| Compound | Symmetry | Case | Method | Remark | Average DOS within approximately ±0.4 eV of the Fermi level [states/eV per atom] |
|---|---|---|---|---|---|
| C15 Zn2Zr | No. 227 | cadmium-on-zinc substitution (Cd_Zn), 1 out of 16 | r2SCAN+rVV10 | doubtful | 0.917 |